Fr$_2$IBr (No. 166) | r2SCAN+rVV10 | valence-band separation E$_{v1}$ − E$_{v2}$ 0.00 eV